Q: What does GGA-PBE give for orthorhombic ReAuO4 (Cmcm, No. 63)?
A: The net magnetic moment is 0.0 μB per atom.

Task: estimate the HSE06+D3 result for tetragonal PbBaI2F2 (P4/nmm, No. 129).
Answer: net magnetic moment 0.0 μB per atom

Q: What does r2SCAN meta-GGA give for rhombohedral TaAlEu2O6 (R-3, No. 148)?
A: The net magnetic moment is 1.4 μB per atom.

Task: estimate the r2SCAN meta-GGA result for tetragonal GaPtTiLi (P4/nmm, No. 129).
Answer: net magnetic moment 0.0 μB per atom

Q: What does r2SCAN meta-GGA give for K3AgSnS4 (P21)?
A: The net magnetic moment is 0.0 μB per atom.

Q: What does r2SCAN meta-GGA give for hexagonal Na2S (P63/mmc, No. 194)?
A: The net magnetic moment is 0.0 μB per atom.

Task: estimate the r2SCAN meta-GGA result for Gd2Rh3Si5 (Ibam).
Answer: net magnetic moment 0.0 μB per atom

Q: What does r2SCANh give for double perovskite YSr2SbO6?
A: The net magnetic moment is 0.0 μB per atom.

Q: What does r2SCAN meta-GGA give for tetragonal IrCeGe (I41md, No. 109)?
A: The net magnetic moment is 0.0 μB per atom.

Task: estimate the r2SCAN+rVV10 result for NbIBr3 (Cm).
Answer: net magnetic moment 0.0 μB per atom

Task: estimate the r2SCAN meta-GGA result for tetragonal AlBe4PS4 (I-4, No. 82).
Answer: net magnetic moment 0.0 μB per atom

Q: What does r2SCAN+U give for rhombohedral TcFe2MnO6 (R3, No. 146)?
A: The net magnetic moment is 0.2 μB per atom.

Q: What does r2SCAN+rVV10 give for orthorhombic IrAsS (Pca21, No. 29)?
A: The net magnetic moment is 0.0 μB per atom.

Q: What does r2SCAN meta-GGA give for trigonal ZnBaS2 (P3121, No. 152)?
A: The net magnetic moment is 0.0 μB per atom.

Task: estimate the r2SCAN meta-GGA result for orthorhombic PbNa2O3 (Immm, No. 71).
Answer: net magnetic moment 0.0 μB per atom

Task: estimate the r2SCAN meta-GGA result for orthorhombic TaZrN3 (Cmcm, No. 63).
Answer: net magnetic moment 0.0 μB per atom